First-principles data

ScSb3Se2Te4, sheet, +4.8% uniaxial strain in its plane, at right angles to a shortest lattice vector, other dimensions held | DFT-PBE (remark: doubtful) | ionization potential 5.0 eV
ordered In0.5Ga0.5S0.25Se0.75, two-dimensional structure, biaxial in-plane strain ε = +4.8% | DFT-PBEsol (remark: doubtful) | ionization potential 5.7 eV